Simulation summary

r²SCAN+U run on monoclinic FeGa3O6 (Cm, monoclinic) finished: volume = 10.7 Å³/atom
r2SCAN run on trigonal BaZrV2O8 (P-3m1, trigonal) finished: volume = 16.7 Å³/atom
PBE run on monoclinic Y4B3C13 (Pm, monoclinic) finished: volume = 10.0 Å³/atom
r²SCAN+U run on rhombohedral LiCoMnF6 (R3, rhombohedral) finished: volume = 11.3 Å³/atom
r2SCAN run on monoclinic K4Cu2Fe4O9 (C2, monoclinic) finished: volume = 16.8 Å³/atom
r²SCAN+rVV10 run on cubic Cs2BaHgCl6 (Fm-3m, cubic) finished: volume = 34.9 Å³/atom
PBE run on NaLa2Ni2N3 (I4/mmm) finished: volume = 16.6 Å³/atom
r2SCAN run on cubic KB2F7 (Pa-3, cubic) finished: volume = 13.1 Å³/atom